Computed values

1. Mo (Im-3m), C-F pair, with C interstitial and F substituting off-center for Mo,, pair at 2.32 Å in a cell of 108 lattice sites, no bridging host atoms, 5 Mo in the first shell of C, 3 in that of F: r2SCAN meta-GGA (remark: not checked against measurements; may include binding to the vacancy beside F; the interaction reaches far, so further shells and periodic images may matter) Eb (positive if bound) 0.774 eV
2. Ru (P63/mmc), defect pair of copper and off-center fluorine, each replacing one ruthenium atom,, 96-site supercell, pair separation 3.44 Å, lattice-site separation 3.79 Å, 2 common host neighbors, F coordinated by 3 Ru: PBEsol on rescaled r²SCAN geometries (remark: the same calculation in r2SCAN missed its lab check on indium's pairs in Cu and Ag; may include binding to the vacancy beside F) Eb (positive if bound) 0.004 eV
3. Cs single atom + 2 V_Se2 (adjacent columns) in free-standing 1H-WSe2 monolayer: RPBE on r²SCAN+rVV10 geometries (remark: the same calculation in r2SCAN+rVV10 missed its lab check) binding strength at the deepest site, measured from the isolated atom (positive if bound) 2.06 eV, energy at the penetration transition state, referenced to the free atom 2.15 eV, ΔE at the most stable site, relative to an adatom on the defect-free sheet -1.44 eV, relative energy of the pass-through transition state (zero: adatom on pristine sheet) 2.78 eV
4. Cu (Fm-3m), Al_Cu–Co_Cu defect pair, 108-site supercell, pair separation 4.38 Å, lattice-site separation 4.37 Å, 2 common host neighbors: r2SCAN meta-GGA (remark: this method missed its lab check on indium's pairs in Cu and Ag; a lower filling of the d orbitals may be missing) Eb (positive if bound) 0.007 eV
5. Ir (Fm-3m), pair of substitutional manganese (replacing iridium) and interstitial hydrogen atoms, supercell size: 108 sites: RPBE on rescaled r²SCAN geometries (remark: not checked against measurements) binding energy of the lowest-energy configuration found (positive = attractive) 0.146 eV
6. one In atom on free-standing pristine monolayer WSe2 in the 1H phase, under 6% biaxial tension: rev-vdW-DF2 on r²SCAN+rVV10 geometries (remark: the same calculation in r2SCAN+rVV10 missed its lab check) binding strength at the deepest site, measured from the isolated atom (positive if bound) 1.52 eV, energy at the penetration transition state, referenced to the free atom 1.50 eV
7. one Hf atom on a free-standing 1H-WSe2 sheet missing one complete WSe_6 trigonal prism: r²SCAN+rVV10 (remark: this method missed its lab check; includes a lasting relaxation of the sheet; the empty opening is metastable) binding strength at the deepest site, measured from the isolated atom (positive if bound) 8.95 eV, energy relative to bulk Hf at its deepest site -2.27 eV, ΔE at the most stable site, relative to an adatom on the defect-free sheet -7.18 eV
8. Al (Fm-3m), Mn-N pair (Mn on Al's site and interstitial N), 108-site supercell: PBEsol on rescaled r²SCAN geometries (remark: not checked against measurements; may not be converged with the k-mesh) binding energy of the lowest-energy configuration found (positive = attractive) 0.067 eV
9. one Re atom on free-standing pristine monolayer 1T-PtS2: HSE06+rVV10 on r²SCAN+rVV10 geometries (remark: the same calculation in r2SCAN+rVV10 missed its lab check; may not be converged; at its deepest site the atom has taken the place of one Pt, which it pushed off) binding strength at the deepest site, measured from the isolated atom (positive if bound) 4.33 eV
10. one Y atom on substrate-free monolayer 1H-WS2 with an isolated O_S point defect in the top S sublayer: rev-vdW-DF2 on r²SCAN+rVV10 geometries (remark: the same calculation in r2SCAN+rVV10 missed its lab check) binding strength at the deepest site, measured from the isolated atom (positive if bound) 3.14 eV, energy at the penetration transition state, referenced to the free atom 2.93 eV, ΔE at the most stable site, relative to an adatom on the defect-free sheet -1.21 eV, relative energy of the pass-through transition state (zero: adatom on pristine sheet) 4.86 eV
11. 1T-SnS2 monolayer, free-standing, with one top-side S point vacancy and one Ga atom: HSE06+rVV10 on r²SCAN+rVV10 geometries (remark: the same calculation in r2SCAN+rVV10 missed its lab check; a lower state that displaces an atom of the sheet isn't counted) binding strength at the deepest site, measured from the isolated atom (positive if bound) 2.65 eV, ΔE at the most stable site, relative to an adatom on the defect-free sheet -0.44 eV
12. Co (Fm-3m), pair of substitutional manganese (replacing cobalt) and interstitial hydrogen atoms, supercell of 108 sites, pair distance 1.84 Å, 4 shared host neighbours, H with 5 neighbouring Co: PBEsol on rescaled r²SCAN geometries (remark: not checked against measurements) Eb (positive if bound) 0.064 eV
13. NiSi (Pnma), defect complex of Al_Si with off-centre N_Ni, structure type: MnP, supercell size: 96 sites: RPBE on rescaled r²SCAN geometries (remark: not checked against measurements; may include binding to the vacancy beside N; the interaction reaches far, so further shells and periodic images may matter) binding energy of the lowest-energy configuration found (positive = attractive) 0.377 eV
14. 1T-TiS2 monolayer, free-standing, with one top-side S point vacancy and one Zr atom: HSE06+rVV10 on r²SCAN+rVV10 geometries (remark: the same calculation in r2SCAN+rVV10 missed its lab check; the atom pulls one of the sheet's from its place; a lower state that displaces an atom of the sheet isn't counted) binding strength at the deepest site, measured from the isolated atom (positive if bound) 6.32 eV, ΔE at the most stable site, relative to an adatom on the defect-free sheet -0.15 eV
15. one Cd atom on free-standing monolayer 1H-TaS2 with O in place of one S of the upper face: RPBE on rev-vdW-DF2 geometries (remark: the same calculation in r2SCAN+rVV10 missed its lab check) binding strength at the deepest site, measured from the isolated atom (positive if bound) 0.02 eV, energy at the penetration transition state, referenced to the free atom 3.88 eV, ΔE at the most stable site, relative to an adatom on the defect-free sheet -0.01 eV, relative energy of the pass-through transition state (zero: adatom on pristine sheet) 3.89 eV
16. Mg single atom on defective free-standing 1H-MoTe2 monolayer with one missing Mo atom: RPBE on r²SCAN+rVV10 geometries (remark: the same calculation in r2SCAN+rVV10 missed its lab check) binding strength at the deepest site, measured from the isolated atom (positive if bound) 2.79 eV, energy at the penetration transition state, referenced to the free atom -2.79 eV, ΔE at the most stable site, relative to an adatom on the defect-free sheet -2.78 eV, relative energy of the pass-through transition state (zero: adatom on pristine sheet) -2.78 eV
17. Rh (Fm-3m), pair of carbon and nitrogen interstitials, supercell of 108 sites, d(C–N) = 2.88 Å, 2 host neighbors in common, CN(C–Rh) = 6, CN(N–Rh) = 6: r2SCAN meta-GGA (remark: not checked against measurements) Eb (positive if bound) -0.201 eV
18. atomic hydrogen (one atom) on a freestanding monolayer h-BN nanosheet with a single N-site vacancy, inequivalent top and bottom sides of the relaxed defect, top assigned to one of them by convention: RPBE-D3(0) on r²SCAN+rVV10 geometries (remark: barely checked against measurements) BE at the most stable site (vs. gas-phase atom, positive if bound) 3.92 eV, deepest-site binding energy relative to ½ H2 (negative if favourable) -1.64 eV, ΔE vs a pristine-sheet adatom (deepest site) -3.88 eV
19. Y/1H-MoTe2 monolayer with one upper-face Te monovacancy (one Y atom, no substrate): HSE06+rVV10 on r²SCAN+rVV10 geometries (remark: the same calculation in r2SCAN+rVV10 missed its lab check) binding strength at the deepest site, measured from the isolated atom (positive if bound) 6.31 eV, ΔE at the most stable site, relative to an adatom on the defect-free sheet -4.30 eV
20. one Br atom on free-standing graphene with a divacancy whose 4 rim atoms each carry one H: r²SCAN+rVV10 (remark: barely checked against measurements) BE at the most stable site (vs. gas-phase atom, positive if bound) 1.01 eV, deepest-site binding energy relative to ½ Br2 (negative if favourable) 0.15 eV, ΔE vs a pristine-sheet adatom (deepest site) -0.26 eV
21. Re/h-BN free-standing monolayer with a pentagon-heptagon grain boundary, tilt angle 21.8°, homoelemental N-N bonds (one Re atom): RPBE on r²SCAN+rVV10 geometries (remark: the same calculation in r2SCAN+rVV10 missed its lab check) binding strength at the deepest site, measured from the isolated atom (positive if bound) 1.91 eV, ΔE at the most stable site, relative to an adatom on the defect-free sheet -2.08 eV
22. 1T-HfSe2 monolayer, free-standing, with one top-side Se point vacancy and one V atom: RPBE on r²SCAN+rVV10 geometries (remark: the same calculation in r2SCAN+rVV10 missed its lab check) binding strength at the deepest site, measured from the isolated atom (positive if bound) 3.27 eV, ΔE at the most stable site, relative to an adatom on the defect-free sheet -0.27 eV
23. one S atom on free-standing graphene with a six-atom hole (one ring) whose 6 rim atoms each carry one H: RPBE-D3(0) on r²SCAN+rVV10 geometries (remark: barely checked against measurements; a lower state that displaces an atom of the sheet isn't counted) BE at the most stable site (vs. gas-phase atom, positive if bound) 1.51 eV, ΔE vs a pristine-sheet adatom (deepest site) -0.90 eV
24. one N atom on free-standing graphene with a six-atom hole (one ring) whose 6 rim atoms each carry one H: r²SCAN+rVV10 (remark: barely checked against measurements; a lower state that displaces an atom of the sheet isn't counted) BE at the most stable site (vs. gas-phase atom, positive if bound) 1.37 eV, deepest-site binding energy relative to ½ N2 (negative if favourable) 3.40 eV, ΔE vs a pristine-sheet adatom (deepest site) -0.92 eV
25. single Pb atom on free-standing ML 1H-MoTe2 with one empty Te column: HSE06+rVV10 on r²SCAN+rVV10 geometries (remark: the same calculation in r2SCAN+rVV10 missed its lab check) binding strength at the deepest site, measured from the isolated atom (positive if bound) 3.47 eV, energy at the penetration transition state, referenced to the free atom -2.62 eV, ΔE at the most stable site, relative to an adatom on the defect-free sheet -2.28 eV, relative energy of the pass-through transition state (zero: adatom on pristine sheet) -1.43 eV
26. RuAl (Pm-3m), Ti-C pair (Ti on Al's site and interstitial C), CsCl type structure, 108-site supercell: r2SCAN meta-GGA (remark: not checked against measurements) binding energy of the lowest-energy configuration found (positive = attractive) -0.007 eV